Calculations on AgMn2InTe4 (I-42m) with SevenNet-l3i5 (machine-learned potential) (remark: without LO-TO splitting) yield a highest zone-center phonon of 174 cm-1.

Calculations on Cu2HgPbS4 (I-42m) (at 1 GPa) with r²SCAN (remark: without LO-TO splitting) yield a highest zone-center phonon of 303 cm-1.